Simulation summary

Within r²SCAN+rVV10, a Cl atom (in Cl3Ge; bonded to Ge) of reacted GeCl4 (split into Cl3Ge (on Al and Ni) and Cl (on Al and Ni)) on clean (110) surface of NiAl (adsorption density 1.08 nm⁻²) (remark: other products may be lower) is found to have a d_Cl-Ge of 2.16 Å and a perpendicular height above the outermost heavy atom of the adsorbate-free substrate of 3.8 Å.
the gas-phase reaction MnCp(CO)2(PMe3) → MnCp(CO)(PMe3) + CO was studied in a collision-limit estimate on CCSD(T)//PBE0-D3(BJ) (remark: not checked against measurements), where its log10(k∞,max/s⁻¹) at 200 °C equals -5.0, its log10(k∞,max/s⁻¹) at 300 °C equals -0.7 and its log10(k∞,max/s⁻¹) at 400 °C equals 2.3.